{"compound": "Y3PtTeI2", "space_group": "R3m", "system": "wavelength: 633, thickness: 10", "method": "r²SCAN, from the optical spectrum", "plasma energy of the free electrons [eV]": 1.87}